Calculated properties

r2SCAN predicts that monoclinic nickel vanadium selenide (NiV2Se4) in No. 12 has a formation energy per atom of -0.80 eV per atom.
r2SCAN predicts that cubic iridium germanide (Ir3Ge7) in No. 229 has a formation energy per atom of -0.23 eV per atom.
r2SCAN gives LuPaPt2 in P21/m a net magnetization of 0.00 μB per atom.
r2SCAN gives tetragonal TaCo2Al5 intermetallic in No. 139 a rigidity modulus of 117.3 GPa and an elastic modulus of 283 GPa.
r2SCAN gives hexagonal Zr2CoAl3 intermetallic in No. 194 a largest site-resolved magnetic moment of 1.24 Bohr magnetons, a net magnetization of 0.30 T, a modulus of the electron spin polarization P(E_F) of 7 % and a ferromagnetic stabilization energy relative to the lowest competing magnetic order of 37 meV per magnetic atom.
r2SCAN gives SrCaCuH6 in F-43m a net magnetization of 0.00 μB per atom.
r2SCAN gives defect chalcopyrite ZnGa2Se4 in No. 82 a cell volume per atom of 24.2 Å³/atom.
r2SCAN predicts that orthorhombic SrScO(BO3) in No. 62 has an electronic dielectric permittivity ε_el (r2SCAN meta-GGA) of 3.31.
r²SCAN+U, with Eu²⁺ and U = 5 eV predicts that Eu8Cl15F in Pm has an energy position of the first unoccupied 4f state from r²SCAN+U of 12.1 eV and a highest filled 4f level in r2SCAN+U of 1.7 eV.
r²SCAN+U+rVV10 gives tetragonal cesium titanium chloride (CsTiCl4) in No. 123 a mass per unit volume of 2.85 g/cm3 and a decomposition energy ΔE_d (compound minus competing phases) of 121 meV atom⁻¹.
r²SCAN+D4 gives AlSb2S4Br in C2/m a formation energy per atom of -0.66 eV per atom.
PBEsol predicts that orthorhombic yttrium iron hydride (YFeH3) in No. 63 has a mass per unit volume of 5.49 g/cm3 and a DOS(E_F) of 0.22 per eV per atom.